Computed values

| Compound | Symmetry | Theory | DD-r²SCANH direct–fundamental gap difference E$_g$,dir − E$_g$ [eV] |
|---|---|---|---|
| orthorhombic SrBiO$_2$I | Cmcm | DD-r2SCANH with spin-orbit coupling | 0.17 |